ordered Hf0.25Ti0.75O2 [Immm, orthorhombic]
functional: DFT-HSE06
theoretical smallest direct gap: 3.791 eV
hole mass (harmonic mean over directions): 2.249 m_e

La2GeBr2 [P-3m1, trigonal], applied [1-100]–[11-20] shear of +1.12%
functional: TPSSh
theoretical smallest direct gap: 0.786 eV